hollandite titania | HSE | calculated bandgap energy 4.15 eV; vs measured: TiO2 (tetragonal): band gap 3.05 eV
orthorhombic Nb₂CoAl₃ [Cmmm] | MACE-MPA-0 (machine-learned potential) | formation energy -0.26 eV/atom
Zr6PtAl2 [P-62m] | GGA-PBEsol | formation energy -0.50 eV/atom
Ru3GaGe2 [P6/mmm] | GGA-PBEsol | G_VRH 50.35 GPa | modulus of elasticity (Hill average) 138.5 GPa | elastic modulus C11 239.3 GPa | elastic modulus C12 195.6 GPa | elastic modulus C13 118.9 GPa | elastic modulus C33 315.3 GPa
tetragonal TaW₄Mo₅ [P4/mmm] | r²SCAN | refractive index at 193 nm 1.095
CdO [Fm-3m], +2.25% uniaxial strain along [001] | DFT-LDA | lowest optical-branch frequency at the BZ center (negative for an imaginary mode) 202.1 cm^-1
rhombohedral In₃Ga₄P₄As₃ [R3m], -3% isotropic strain within the (0001) plane | HSE | V/N 22.8 Å^3/atom
tetragonal ordered CaMg₀.₅Hg₀.₅Sb₂ [I4̄m2] | HSE (remark: doubtful: it includes the strain energy of another functional's geometry) | formation energy -0.62 eV/atom
MgZnPbVO6 [R3] | PET-OMat-S (machine-learned potential) | elastic modulus C44 36.54 GPa | ν_VRH 0.284 | vL (polycrystal) 4.955 km/s | S-wave velocity of the polycrystalline material 2.721 km/s | Debye temperature from elastic constants 392.3 K
BaRhSi [P213], -1% biaxial strain in the (110) plane | r²SCAN | theoretical density 6.131 g cm⁻³ | mean nearest-neighbour (NN) spacing 2.567 Å | minimum distance from Si to its nearest neighbors 2.362 Å | maximum distance from Si to its first-shell neighbors 2.380 Å | out-of-plane strain ε⊥ for the (110) orientation 1.275 %
InAlSb2 [R3m], -2% biaxial strain in the (0001) plane | rev-vdW-DF2 | strain energy Es 7.837 meV per atom | direction-averaged in-plane stress σip (positive for tension) -1.953 GPa
orthorhombic TlNa₄Cl₅ [Immm] | r²SCAN (remark: doubtful) | harmonic mean of the directional hole effective masses 0.708 m_0